| Compound | Space group | System | Functional | Remark | Result |
|---|---|---|---|---|---|
| SnZnFeO4 | Imma | Pb_{Sn} center, 1 in 4 | DFT-HSE06 | - | density of electronic states g(E) within roughly 0.4 eV on either side of the Fermi level 0.012 states/eV per atom; net spin magnetisation per cell 18 μB; maximum spin magnetic moment on a single atom 3.891 μB |
| CaYPd6 | P4/mmm | neutral Pd vacancy (next to 2 Ca, 8 Pd and 2 Y), 32-atom cell | DFT-PBEsol | - | density of electronic states g(E) within roughly 0.4 eV on either side of the Fermi level 0.715 states/eV per atom |
| Ag2SrSi2 | I4/mmm | Y_{Sr} center, 1 in 5 | DFT-r2SCAN | - | density of electronic states g(E) within roughly 0.4 eV on either side of the Fermi level 0.283 states/eV per atom |
| YCaSeS | R3m | - | DFT-PBEsol | - | density of electronic states g(E) within roughly 0.4 eV on either side of the Fermi level 0.340 states/eV per atom |
| Ni5Ge2 | Cccm | - | DFT-r2SCAN | - | density of electronic states g(E) within roughly 0.4 eV on either side of the Fermi level 0.682 states/eV per atom |
| W2Nb2S7Te | P3m1 | neutral O_{i} center, 36-atom cell | GFN1-xTB (tight binding) | - | density of electronic states g(E) within roughly 0.4 eV on either side of the Fermi level 0.582 states/eV per atom |
| SnPd4BaP2 | P4/mmm | neutral P_{Pd} center, 32-atom cell | DFT-r2SCAN | - | density of electronic states g(E) within roughly 0.4 eV on either side of the Fermi level 0.486 states/eV per atom |
| Mo4Hf2CN5 | C2 | neutral Vac_{Mo} center (site 2 of 2), 36-atom cell | DFT-PBEsol | - | density of electronic states g(E) within roughly 0.4 eV on either side of the Fermi level 0.341 states/eV per atom |
| MoNb4CN4 | P3m1 | neutral N_{C} center, 40-atom cell | MS-PBEl | - | density of electronic states g(E) within roughly 0.4 eV on either side of the Fermi level 0.148 states/eV per atom |
| Ta3Nb2Au | P4/mmm | neutral Nb-on-Au antisite, 24-atom cell | vdW-DF-cx | - | density of electronic states g(E) within roughly 0.4 eV on either side of the Fermi level 0.938 states/eV per atom |
| Al4AgPd3Y2 | P-4m2 | neutral Vac_{Al} center (site 2 of 3), 30-atom cell | MN15-L | - | density of electronic states g(E) within roughly 0.4 eV on either side of the Fermi level 0.589 states/eV per atom |
| Co4HfGe6 | I-42m | - | DFT-PBEsol | - | density of electronic states g(E) within roughly 0.4 eV on either side of the Fermi level 0.524 states/eV per atom; shear modulus (VRH average) 64.55 GPa; Hill Young's modulus EH 170.4 GPa; elastic stiffness coefficient c11 267.6 GPa; elastic stiffness coefficient c12 88.58 GPa; elastic stiffness coefficient c13 106.2 GPa |
| ZnTi4 | I4/mmm | neutral Vac_{Ti} center (next to 8 Ti and 4 Zn), 25-atom cell | DFT-HSE06 | - | density of electronic states g(E) within roughly 0.4 eV on either side of the Fermi level 0.686 states/eV per atom |
| FeCoNi2 | Pm | - | DFT-PBEsol | doubtful: it relaxed to a cell whose proportions differ from the given one's by over 8% | density of electronic states g(E) within roughly 0.4 eV on either side of the Fermi level 1.099 states/eV per atom; spin polarisation of the electronic states near the Fermi level -50.55 %; maximum spin magnetic moment on a single atom 2.614 μB |
| Ga6V6Hf | Immm | neutral Hf_{V} center (site 2 of 2), 26-atom cell | DFT-PBEsol | - | density of electronic states g(E) within roughly 0.4 eV on either side of the Fermi level 0.822 states/eV per atom |
| SnP2 | Pa-3 | - | WC | - | density of electronic states g(E) within roughly 0.4 eV on either side of the Fermi level 0.246 states/eV per atom |
| RuNiCu2Al4 | Amm2 | - | DFT-r2SCAN | - | density of electronic states g(E) within roughly 0.4 eV on either side of the Fermi level 0.296 states/eV per atom |
| HfMnAs2 | P-3m1 | - | DFT (LDA) | - | density of electronic states g(E) within roughly 0.4 eV on either side of the Fermi level 0.551 states/eV per atom; spin polarisation of the electronic states near the Fermi level -12.93 %; maximum spin magnetic moment on a single atom 2.950 μB |
| Be12Fe | I4/mmm | - | WC | - | density of electronic states g(E) within roughly 0.4 eV on either side of the Fermi level 0.214 states/eV per atom |
| InAu3Sb | Pmmn | - | DFT-r2SCAN | - | density of electronic states g(E) within roughly 0.4 eV on either side of the Fermi level 0.373 states/eV per atom |
| In5ZnPd6 | C2/m | - | BEEF-vdW | - | density of electronic states g(E) within roughly 0.4 eV on either side of the Fermi level 0.342 states/eV per atom |
| ordered ScP0.5As0.5 | R-3m | N_{P} center, 1 in 13 | DFT-PBEsol | - | density of electronic states g(E) within roughly 0.4 eV on either side of the Fermi level 0.168 states/eV per atom |
| Al4Co2Mn | R-3m | - | DFT-r2SCAN | - | density of electronic states g(E) within roughly 0.4 eV on either side of the Fermi level 0.406 states/eV per atom; maximum spin magnetic moment on a single atom 3.260 μB |
| VRh2Ga | P4/mmm | Au substituting for Rh, 1 in 16 | DFT-HSE06 | doubtful: the cells may differ in a second way, such as a distortion that only some of them made, so their differences needn't come from the stated change | density of electronic states g(E) within roughly 0.4 eV on either side of the Fermi level 0.382 states/eV per atom |